Computed values

When tetragonal BaAu2O4 (112) covered by monoclinic zirconium triselenide (001) is calculated with r2SCAN+rVV10, the shortest nearest-neighbour distance across the interface is 1.74 Å.
We ran r2SCAN on TiSi on CdSe(0001) and found that its γ_int is 0.350 J/m^2.